DFT results

tetragonal ScTaO4 (scandium tantalum oxide) in P-4m2, tetragonal / DFT-r2SCAN (remark: doubtful: it includes the strain energy of another functional's geometry) / formation energy per atom -3.36 eV atom⁻¹
trigonal PtCu2 intermetallic in P-3m1, trigonal / PET-OMat-S (machine-learned potential) / formation energy per atom -0.11 eV atom⁻¹
GeSnO4 in Cmmm / MACE-MPA-0+D3(BJ) (machine-learned potential) / formation energy per atom -1.87 eV atom⁻¹
tetragonal Hf5ZrN6 (hafnium zirconium nitride) in P4/mmm, tetragonal / DFT-PBEsol / formation energy per atom -1.98 eV atom⁻¹
monoclinic InGa3Al3N7 (indium gallium aluminum nitride) in Cm, monoclinic / DFT-PBE (remark: doubtful: it includes the strain energy of another functional's geometry) / formation energy per atom -0.67 eV atom⁻¹
GaC2N in P2221 / DFT-PBEsol / formation energy per atom 0.63 eV atom⁻¹
tetragonal VMoO5 (vanadium molybdenum oxide) in I4mm, tetragonal / revPBE (remark: doubtful: it includes the strain energy of another functional's geometry) / formation energy per atom -1.90 eV atom⁻¹
trigonal ordered MoSe0.5Te1.5 in P-3m1, trigonal, P-3m1 ordering, 20% unlike pairs / rev-vdW-DF2 / formation energy per atom -0.31 eV atom⁻¹